First-principles data

Task: estimate the HISS result for NiPd4In (space group Cmmm) (remark: doubtful: it relaxed to a cell whose proportions differ from the given one's by over 8%).
Answer: DOS near EF (about ±0.2 eV) 0.244 states/eV per atom, spin polarization near the Fermi level 0.48 % and largest local spin magnetic moment μ_spin 0.988 μ_B

Q: What does DFT-LDA give for monoclinic PtVMoSe6 (space group Cm)?
A: The DOS near EF (about ±0.2 eV) is 0.312 states/eV per atom.

Task: estimate the r2SCAN meta-GGA result for hexagonal Y3Mn2In3 (space group P-62m).
Answer: DOS near EF (about ±0.2 eV) 0.848 states/eV per atom, spin polarization near the Fermi level -23.56 % and largest local spin magnetic moment μ_spin 3.733 μ_B

Q: What does DFT-LDA give for SrPdPt2O6 (space group Cmmm)?
A: The DOS near EF (about ±0.2 eV) is 0.140 states/eV per atom.

Q: What does DFT-LDA give for tetragonal Sr2CoO2ClI (space group I4mm)?
A: The DOS near EF (about ±0.2 eV) is 0.800 states/eV per atom, the spin polarization near the Fermi level is -89.40 % and the largest local spin magnetic moment μ_spin is 2.096 μ_B.

Q: What does GGA-PBEsol give for Nb7Mo (space group P4/mmm) (+1.5% biaxial strain in the (110) plane)?
A: The DOS near EF (about ±0.2 eV) is 1.259 states/eV per atom and the direction-averaged in-plane stress σip (positive for tension) is 2.206 GPa.

Task: estimate the optB86b-vdW result for Hf2TaV3C4 (space group P-3m1).
Answer: DOS near EF (about ±0.2 eV) 0.508 states/eV per atom, spin polarization near the Fermi level 15.49 % and largest local spin magnetic moment μ_spin 0.811 μ_B

Task: estimate the GGA-PBEsol result for rhombohedral Al3MoC4 (space group R-3m) (constrained to the Ti3MoC4 lattice).
Answer: DOS near EF (about ±0.2 eV) 0.412 states/eV per atom, shear modulus (VRH average) 93.91 GPa, Young's modulus (Voigt–Reuss–Hill average) 244.2 GPa, C11 344.5 GPa, C12 138.7 GPa and C13 120.1 GPa

Q: What does OFR2 give for cubic WIrNi4 (space group F-43m) (-1.5% biaxial strain parallel to (001), zero out-of-plane strain)?
A: The DOS near EF (about ±0.2 eV) is 1.019 states/eV per atom.

Q: What does SOGGA give for orthorhombic La2Pd3Au4 (space group Fmmm) ((100)-plane biaxial strain: -2%)?
A: The DOS near EF (about ±0.2 eV) is 0.406 states/eV per atom.

Q: What does PBEsol+D3(BJ) give for δ-AuSn (space group P63/mmc)?
A: The DOS near EF (about ±0.2 eV) is 0.323 states/eV per atom and the mean magnitude of the group velocity on the Fermi surface is 11.61 10⁵ m/s.

Q: What does r²SCAN+D3(BJ) give for trigonal ZnHg2SSe2 (space group P3m1) (at 6 GPa)?
A: The DOS near EF (about ±0.2 eV) is 0.369 states/eV per atom.

Q: What does DFT-LDA give for gamma-ZrH (space group P42/mmc) ((001)-plane biaxial strain: -0.8%)?
A: The DOS near EF (about ±0.2 eV) is 0.564 states/eV per atom, the strain energy Es is 0.831 meV atom⁻¹ and the direction-averaged in-plane stress σip (positive for tension) is -1.117 GPa.

Q: What does HSE06 hybrid DFT give for TiRh4Zn2Ge (space group P4/mmm) (-2% biaxial strain in the (001) plane)?
A: The DOS near EF (about ±0.2 eV) is 0.175 states/eV per atom and the direction-averaged in-plane stress σip (positive for tension) is -4.319 GPa.

Task: estimate the TM result for Ba2PtNiS6 (space group Fm-3m) (at 1 GPa).
Answer: DOS near EF (about ±0.2 eV) 1.043 states/eV per atom

Q: What does r2SCAN meta-GGA give for trigonal CoNi3PtGe (space group P3m1)?
A: The DOS near EF (about ±0.2 eV) is 0.710 states/eV per atom, the spin polarization near the Fermi level is -42.48 % and the largest local spin magnetic moment μ_spin is 1.535 μ_B.